{"compound": "MnCu3Te4 (manganese copper telluride)", "space_group": "#215", "system": "neutral V(Mn), 32 atoms per supercell", "method": "HSE06", "net spin magnetic moment per cell [μ_B]": 8.538, "maximum local spin moment [μ_B]": 4.133}
{"compound": "RbMnI3 (rubidium manganese iodide)", "space_group": "#2", "system": "Te(I) (4-fold site), 1 out of 18", "method": "PBEsol", "net spin magnetic moment per cell [μ_B]": 1, "maximum local spin moment [μ_B]": 4.196}
{"compound": "Hf2N2O", "space_group": "#139", "system": "P(O), 1 out of 5", "method": "TM", "net spin magnetic moment per cell [μ_B]": 1, "maximum local spin moment [μ_B]": 0.320}
{"compound": "Al2As3Ga2P", "space_group": "#8", "system": "neutral V(Ga) (site 3 of 3), 32 atoms per supercell", "method": "r²SCAN", "remark": "doubtful: the moment doesn't fit the electron count, so bands are partly filled on this k-mesh", "net spin magnetic moment per cell [μ_B]": 1.556, "maximum local spin moment [μ_B]": 0.344}
{"compound": "AgAlO4Si", "space_group": "#82", "system": "Ga(Si), 1 out of 5", "method": "r²SCAN", "net spin magnetic moment per cell [μ_B]": 1, "maximum local spin moment [μ_B]": 0.118}
{"compound": "rhombohedral perovskite AlBiO3", "system": "Au(Al), 1 out of 8", "method": "LDA", "net spin magnetic moment per cell [μ_B]": 1.998, "maximum local spin moment [μ_B]": 0.865}
{"compound": "alpha-TeO2", "space_group": "P41212", "system": "P substituting for Te, 1 in 8", "method": "SOGGA", "net spin magnetic moment per cell [μ_B]": 1, "maximum local spin moment [μ_B]": 0.165}
{"compound": "YAlO3", "space_group": "Pnma", "system": "Ta substituting for Y, 1 in 8", "method": "mBEEF", "net spin magnetic moment per cell [μ_B]": 1.999, "maximum local spin moment [μ_B]": 1.471}
{"compound": "ScAg2CoF7 (scandium silver cobalt fluoride)", "space_group": "#74", "system": "Cl(F) (next to 1 Sc), 1 out of 28", "method": "PBEsol", "remark": "not the ground state", "net spin magnetic moment per cell [μ_B]": 12, "maximum local spin moment [μ_B]": 2.614}
{"compound": "Au", "space_group": "Fm-3m", "system": "V substituting for Au, 1 in 27", "method": "r²SCAN", "remark": "doubtful", "net spin magnetic moment per cell [μ_B]": 4.026}
{"compound": "MnSnF6 (manganese tin fluoride)", "space_group": "#2", "system": "Cu(Mn), 1 out of 4", "method": "PBEsol", "remark": "doubtful: the moment doesn't fit the electron count, so bands are partly filled on this k-mesh", "net spin magnetic moment per cell [μ_B]": 4.216, "maximum local spin moment [μ_B]": 4.198}
{"compound": "FeTi2O5 (iron titanium oxide)", "space_group": "#2", "system": "N(O) (next to 2 Fe and 2 Ti), 1 out of 20", "method": "r²SCAN", "remark": "doubtful", "net spin magnetic moment per cell [μ_B]": 0.041, "maximum local spin moment [μ_B]": 3.686}
{"compound": "tetragonal InTe", "system": "Sn(In) (4-fold site), 1 out of 16", "method": "LDA", "remark": "doubtful: the moment doesn't fit the electron count, so bands are partly filled on this k-mesh", "net spin magnetic moment per cell [μ_B]": 0.751, "maximum local spin moment [μ_B]": 0.121}
{"compound": "CaMg2MnSe4", "space_group": "Fmmm", "system": "neutral Mn vacancy, 32-atom cell", "method": "PBEsol+U", "net spin magnetic moment per cell [μ_B]": 3, "maximum local spin moment [μ_B]": 4.544}
{"compound": "BaZrO3 (barium zirconium oxide)", "space_group": "#140", "system": "C(O) (6-fold site), doped with 4.17% carbon", "method": "PBEsol", "net spin magnetic moment per cell [μ_B]": 2.001, "maximum local spin moment [μ_B]": 0.672}
{"compound": "M'-O4TaY", "space_group": "#13", "system": "Ca(Ta), 1 out of 4", "method": "WC", "net spin magnetic moment per cell [μ_B]": 3, "maximum local spin moment [μ_B]": 0.660}
{"compound": "As3In7Sb4", "space_group": "#8", "system": "neutral V(In) (site 6 of 7), 42 atoms per supercell", "method": "r²SCAN", "remark": "doubtful", "net spin magnetic moment per cell [μ_B]": 0.333, "maximum local spin moment [μ_B]": 0.052}
{"compound": "In2MnZnF6", "space_group": "Fm-3m", "system": "Fe substituting for Mn, 1 in 4", "method": "r²SCAN", "net spin magnetic moment per cell [μ_B]": 19, "maximum local spin moment [μ_B]": 4.424}
{"compound": "β-KSiH3", "space_group": "Pnma", "system": "neutral H interstitial, 40-atom cell", "method": "r²SCAN+D4", "net spin magnetic moment per cell [μ_B]": 1, "maximum local spin moment [μ_B]": 0.103}
{"compound": "As2In6NP3", "space_group": "#6", "system": "neutral V(In) (site 5 of 6), 24 atoms per supercell", "method": "LDA", "remark": "doubtful", "net spin magnetic moment per cell [μ_B]": 0.331, "maximum local spin moment [μ_B]": 0.093}
{"compound": "Sc2GaAl3N6", "space_group": "P3m1", "system": "neutral Sc vacancy (site 1 of 2), 48-atom cell", "method": "LDA", "remark": "doubtful", "net spin magnetic moment per cell [μ_B]": 0.000, "maximum local spin moment [μ_B]": 0.000}
{"compound": "Fr2AgInCl6 (francium silver indium chloride)", "space_group": "#225", "system": "neutral V(Cl), 40 atoms per supercell", "method": "r²SCAN+D4", "remark": "doubtful: the moment doesn't fit the electron count, so bands are partly filled on this k-mesh", "net spin magnetic moment per cell [μ_B]": 0.750, "maximum local spin moment [μ_B]": 0.203}
{"compound": "MgCN2", "space_group": "R-3m", "system": "Ta substituting for Mg, 1 in 16", "method": "PBEsol", "net spin magnetic moment per cell [μ_B]": 3.001, "maximum local spin moment [μ_B]": 1.603}
{"compound": "15R-SZn", "system": "C(S) (site 4 of 5), doped with 20% carbon", "method": "PBEsol+SOC", "remark": "doubtful", "net spin magnetic moment per cell [μ_B]": 0.390, "maximum local spin moment [μ_B]": 0.115, "largest absolute orbital contribution to an atom's magnetic moment [μ_B]": 0.000}